6-layer stack of WSe2 in AbA BcB AbA BcB CaC AbA stacking, stacking listed bottom to top, anions in uppercase | rev-vdW-DF2 with spin-orbit coupling (remark: not checked against measurements) | mean electrostatic potential at layer 2's atoms minus layer 1's (from the bottom) -40.4 mV | mean electrostatic potential at layer 3's atoms minus layer 2's (from the bottom) 49.5 mV | mean electrostatic potential at layer 4's atoms minus layer 3's (from the bottom) -51.4 mV | mean electrostatic potential at layer 5's atoms minus layer 4's (from the bottom) -53.1 mV | mean electrostatic potential at layer 6's atoms minus layer 5's (from the bottom) -61.5 mV